DFT results

Within LAK + Boltzmann transport with a constant relaxation time, SrPtIn₄ (Cmcm, no. 63) (r²SCAN geometry, a < c < b setting) (remark: the same calculation in r2SCAN missed its lab check on Hall coefficients for a constant mean free path; a component's sign depends on the scattering that is assumed) is found to have an ordinary weak-field Hall coefficient at 295 K (negative if electron-like) (field along a) of 1.31 ×10⁻¹⁰ m³/C, an ordinary weak-field Hall coefficient at 295 K (negative if electron-like) (field along b) of -0.282 ×10⁻¹⁰ m³/C, an ordinary weak-field Hall coefficient at 295 K (negative if electron-like) (field along c) of 2.59 ×10⁻¹⁰ m³/C and an ordinary weak-field Hall coefficient at 295 K (negative if electron-like) (averaged over directions) of 1.20 ×10⁻¹⁰ m³/C.

the reaction 1/2 [RuCl2(CO)3]2(g) + HCHO(g) → Ru(s) + 4 CO(g) + 2 HCl(g) was studied in rev-vdW-DF2 (remark: this method missed its lab check, putting depositions too far uphill), where its electronic reaction energy equals 3.58 eV, its reaction free energy with each gas at 1 bar (200 °C) equals 0.13 eV, its reaction free energy with each gas at 1 bar (300 °C) equals -0.51 eV and its reaction free energy with each gas at 1 bar (400 °C) equals -1.15 eV.

Boron at an interstitial site in monoclinic hafnium(IV) oxide (P2₁/c, no. 14) (spin-polarized, total moment 1 μB at charge state +2 and 0 μB at charge state +1, not the lowest-energy structure but a metastable one at charge state +2) was studied in DD-r²SCAN (remark: one charge is never the lowest (negative U)), where its mass-weighted displacement ΔQ between the charge states (+2/+1) equals 2.74 amu^½ Å and its largest displacement of an atom between the charge states (+2/+1) equals 0.17 Å.

dissociative electron attachment to gas-phase Sc(SiH₃)Cl₂ forming SiH₃⁻ and ScCl₂ was studied in CCSD(T)//ωB97X-D3(BJ) (remark: not checked against measurements), where its thermochemical threshold energy at 0 K equals 1.31 eV.

Within rev-vdW-DF2, atomic B on the Si-terminated tetragonal MoSi2(112) surface (1.2 B atoms/nm², most stable site) is found to have a largest displacement of a host atom of 0.79 Å and a strain energy of the host lattice of 0.87 eV.

(Ca, Si)-codoped w-AlN with Ca on 16.7% and Si on 16.7% of cation sites ((0001) film, 0% biaxial strain, one Al₃₂Ca₈Si₈N₄₈ SQS) was studied in r²SCAN+rVV10, where its effective coordination number of Al equals 3.8, its mean bond length of Al equals 1.893 Å, its effective coordination number of Ca equals 4.0, its mean bond length of Ca equals 2.254 Å, its effective coordination number of Si equals 3.8 and its mean bond length of Si equals 1.772 Å.

c-Ge (Fd-3m) containing 1.4×10²¹ Si atoms per cm³ on lattice sites (3.12 at.%) (neutral dopants in a periodic supercell, undoped r2SCAN lattice parameters, without SOC, CBM taken at L) was studied in r²SCAN (remark: not checked against measurements), where its shift of the valence band edge on doping (aligned at the host's cores) equals -0.019 eV, its spectral weight kept by the valence band edge equals 100 %, its share of the valence band edge on Si equals 1.9 %, its shift of the conduction band edge on doping (aligned at the host's cores) equals 0.007 eV, its spectral weight kept by the conduction band edge equals 99 % and its share of the conduction band edge on Si equals 2.6 %.

the reaction CHCHO* → HCO* + CH* on Ir(211) was studied in RPBE//rev-vdW-DF2, where its activation barrier from the adsorbed reactant equals 1.03 eV.

An O atom (bonded to 2 In and 2 Zn; 3.18 Å from the defect) at interstitial H (charge +1; as a hydroxyl; nearest metals Zn at 2.3 Å, In at 2.6 Å, In at 2.6 Å, Zn at 2.6 Å and In at 3.0 Å) in amorphous mixed oxide of indium, gallium and zinc in the atomic proportions 4:2:3 was studied in r²SCAN (remark: such values missed their lab check; a learned potential made the glass; the structure isn't a minimum in HSE06; includes a lasting rearrangement of the glass), where its quadrupole coupling C_Q of ¹⁷O equals -2.70 MHz and its field-gradient asymmetry η equals 0.81.

Within harmonic transition-state theory on RPBE//rev-vdW-DF2, the reaction AlH3(N(CH3)3)* → AlH3* + N(CH3)3* on Al/Sc-terminated Al3Sc(111) precovered with 10.3 Sc per nm² (in-plane cell area 1.16 nm²) (remark: it may split as it lands; may be too fast, as any rise to the separated fragments isn't counted; further bonds break past the saddle) is found to have a log10 of the forward rate constant in s⁻¹ (200 °C) of 9.0, a log10 of the forward rate constant in s⁻¹ (300 °C) of 9.9 and a log10 of the forward rate constant in s⁻¹ (400 °C) of 10.5.

the 2-cation-layer free-standing (0001) slab of hexagonal wurtzite GaN (P63mc) (2×2 slab model with a 35 Å² cross section, F⁻/H⁺ added to the positive/negative side, 3 per side) was studied in r²SCAN+rVV10 (remark: not checked against measurements; sensitive to the arrangement of H; the k-mesh can miss a band edge), where its ionisation energy (polarization's positive face) equals 7.17 eV, its ionisation energy (polarization's negative face) equals 4.24 eV, its electron affinity (polarization's positive face) equals 4.71 eV, its electron affinity (polarization's negative face) equals 1.79 eV and its calculated band gap (counting any surface states) equals 2.45 eV.

Within r²SCAN on r²SCAN+rVV10 geometries, one H2 molecule in fluorosilicate glass (SiOF) with 7% F (modelled as Si36F8O68) (remark: not checked against measurements; the glass is a bond-switching model) is found to have a solution energy at the lowest site (from the free gas, negative if bound, median over 5 cells) of -0.04 eV.